When rhombohedral ordered CdSe0.5Te0.5 (space group R-3m) is calculated with revPBE, the density of states within about 0.2 eV of the Fermi level is 0.307 states/eV per atom and the mean Fermi velocity is 4.254 10⁵ m/s.
We ran GGA-PBEsol on Pt3PdSi4 (space group Pmc21) and found that its lattice constant a is 3.572 Å, its lattice constant b is 11.91 Å, its lattice constant c is 5.571 Å, its density is 11.27 g/cm³, its mean distance to the nearest neighbour is 2.424 Å and its shortest distance from Pd to its first shell of neighbours is 2.432 Å.
We ran LDA on hexagonal Co6MgGe6 (space group P6/mmm) (+0.5% biaxial strain in the (10-10) plane) and found that its density of states within about 0.4 eV of the Fermi level is 0.647 states/eV per atom.
We ran MACE-MPA-0 (machine-learned potential) on rhombohedral V3Zr2N5 (space group R-3m) (remark: without LO-TO splitting) and found that its highest zone-center phonon is 491 cm-1.
When tetragonal Al3W (space group I4/mmm) is calculated with GGA-PBE (remark: without LO-TO splitting), the highest zone-center phonon is 365 cm-1.
When rhombohedral Nb2CO (space group R-3m) is calculated with MACE-MPA-0 (machine-learned potential), the formation energy is -1.23 eV/atom.
We ran SevenNet-l3i5 (machine-learned potential) on PtSi5C5Sn (space group P3m1) (remark: without LO-TO splitting) and found that its highest zone-center phonon is 825 cm-1.
When tetragonal CuW (space group P4/mmm) (-1% biaxial strain in the (001) plane) is calculated with PET-OMAD-S (machine-learned potential), the volume is 13.5 Å³/atom.
When hexagonal AlB5N6 (space group P-62m) (+1.5% uniaxial strain along [1-100]) is calculated with r2SCAN+D3(BJ), the mean transverse strain is -0.272 %.
When monoclinic IrHfGe2Si2 (space group C2) (at 5 GPa) is calculated with GGA-PBEsol, the calculated band gap is 0.00 eV.
When hexagonal Ni2CoRu (space group P-6m2) is calculated with GGA-PBE, the magnetic moment is 0.67 μB/atom.
We ran GGA-PBEsol on trigonal ordered Mg0.25Cd0.5Zn0.25Te (space group P3m1) and found that its density is 5.274 g/cm³, its mean distance to the nearest neighbour is 2.738 Å, its lattice constant a is 4.497 Å, its lattice constant c is 14.83 Å and its mean distance from the Te site to its 4 nearest neighbours is 2.764 Å.